tetragonal AlNi7 [I4/mmm], +0.75% biaxial strain in the (100) plane by PBEsol+DMFT => largest lasting moment of a d shell in the paramagnet 0.281 μB, largest instantaneous moment of a d shell 1.041 μB, mass enhancement of the quasiparticles 1.973
monoclinic BaHf3S8Sr [Cm] by LDA => computed band gap 1.44 eV
hexagonal BCaIr [P-6m2] by PET-OMat-S (machine-learned potential) => lowest optical phonon at the zone centre (negative if imaginary) 121.6 cm⁻¹
cubic Ag4CaCd [F-43m] by PBEsol => bulk modulus 80 GPa
monoclinic CaMgRa2Se4 [P2/m] by r2SCAN+D3(BJ) => lowest optical phonon at the zone centre (negative if imaginary) 44.18 cm⁻¹, mean electronic relative permittivity 5.347, long-wavelength refractive index (mean over directions) 2.312
tetragonal Cd2STe [I41/amd] by r2SCAN => formation energy -0.52 eV/atom
Ca2SnGeSe4 [P2/m], -2.25% biaxial strain in the (001) plane by r2SCAN => volume 25.3 Å³/atom
trigonal LiScTe2 [P-3m1] by PBEsol => highest zone-centre vibration of the computed cell 314.4 cm⁻¹